DFT results

trigonal Ru3Zr2Hf (space group P-3m1) by DFT (r2SCAN) -> DOS at the Fermi level (SOC included) 0.18 per eV per atom, spin-orbit-corrected cohesive energy E_coh 6.69 eV atom⁻¹
BaAuInSn2 (space group Imm2) by DFT (r2SCAN) -> DOS at the Fermi level (SOC included) 0.31 per eV per atom
ScAlSn (space group Cmcm) by DFT (r2SCAN) -> DOS at the Fermi level (SOC included) 0.38 per eV per atom
orthorhombic AuPd4Mo (space group Pmmm) by DFT (r2SCAN) -> DOS at the Fermi level (SOC included) 0.59 per eV per atom